DFT results

Task: estimate the DFT-r2SCAN result for intermetallic La₂ScIr₄Ga₃ [P4̄m2, No. 115].
Answer: intraband plasma frequency 3.14 eV, vF,rms 3.65 ×10⁵ m/s, product of electrical resistivity ρ and carrier mean free path λ 19.3 ×10⁻¹⁶ Ω m², minimum plasma energy ħω_p 2.96 eV, maximum Drude plasma frequency 3.48 eV and resistivity–mean free path product along the best axis 17.0 ×10⁻¹⁶ Ω m²